Calculations on CdZnSeS in R3m with G0W0@r2SCAN (with r2SCAN's spin-orbit coupling added) yield a calculated minimum direct band gap (G0W0+SOC) of 1.85 eV and a calculated direct QP gap minus fundamental QP gap (G_0W_0, SOC included) of 0.00 eV.
Calculations on Fe3MnLi4O8 in C2/m, monoclinic with r2SCAN+U yield a density ρ of 4.29 g cm⁻³ and an energy relative to competing phases of 33 meV per atom.
Calculations on MgCu2SiTe4 in I-42m, tetragonal with r2SCAN+rVV10 yield a net magnetization of 0.00 μB per atom.
With r²SCAN, we obtain for Be2Co3Lu (21-31) in P6/mmm, hexagonal a surface energy γ of 2.37 J m-2.
With r²SCAN, we obtain for CaPtF6 in R-3 a formation energy from the elements of -2.59 eV/atom.
Calculations on Cd2Mg2TeSe3 in C2, monoclinic with r²SCAN yield a high-frequency dielectric constant ε_∞ (r2SCAN) of 5.42.
With Boltzmann equation in r2SCAN+U, we obtain for Li2CoTi3(PO4)6 in R3 a r2SCAN+U BTE mode-averaged phonon linewidth normalized by frequency at 300 K of 9.11 %.
Calculations on anilite Cu7S4 with Boltzmann equation in r2SCAN yield a mode-averaged phonon linewidth normalized by frequency at 300 K with the r2SCAN meta-GGA of 14.7 %.